| Formula | Space group | Case | Method | Remark | Result |
|---|---|---|---|---|---|
| triclinic ordered Ge0.5Si4.5C | #1 | neutral vacancy on the Si sublattice (site 9 of 9), 24-atom cell | r2SCAN | - | max. displacement of host atoms 0.513 Å |
| triclinic Ga6P3Sb2As | #1 | neutral vacancy on the Sb sublattice, 48-atom cell, from the pure elements | r2SCAN+D3(BJ) | doubtful: it includes the strain energy of another functional's geometry | defect formation enthalpy ΔHf 2.79 eV |